Compound & System & Method & Remark & ¹¹⁵In nuclear quadrupole coupling constant (C_Q) [MHz] \\
\hline
a-InGaZnO$_{4}$ cooled at a rate of 270 × 10¹² K/s & In atom (bonded to 6 O at 2.11 to 2.36 Å), pristine structure from quench run 7 & LAK on r2SCAN geometries & such values missed their lab check, which had only other elements; a learned potential made the glass; the sign means little, as η is near 1 & 141 \\